Calculated properties

La2ZrN2Te2 (space group No. 139); r²SCAN; field gradient Vzz (Te): 7.32 ×10²¹ V/m²; field gradient's asymmetry (Te): 0.00
ThAgPO (space group No. 129); r²SCAN; field gradient Vzz (P): 3.73 ×10²¹ V/m²; field gradient's asymmetry (P): 0.00; field gradient Vzz (O): 0.45 ×10²¹ V/m²; field gradient's asymmetry (O): 0.00; quadrupole coupling size (O): 0.279 MHz; highest NQR line (O): 0.084 MHz